Computed values

## Cd3S2Te [Cm, No. 8], atomic ordering with Cm symmetry
MACE-MPA-0+D3(BJ) (machine-learned potential) results
energy relative to the Imm2 ordering: 0.000 meV per atom